Simulation summary

Crystal, System, Theory, Remark, Surface stress along the cell's 5.01 Å edge (positive if tensile) [N/m], Surface stress perpendicular to the cell's 5.01 Å edge (positive if tensile) [N/m], Magnitude of the shear surface stress along the cell's 5.01 Å edge [N/m]
free-standing (101) slab of polar orthorhombic (Pca21) HfO₂ with 6 cation layers, "polar axis along c, 3 H₂O adsorbed on each surface and 1 H⁺ transferred from the positive to the negative surface per 36 Å² cell", r²SCAN+rVV10, not checked against measurements, 0.54, 0.92, 0.78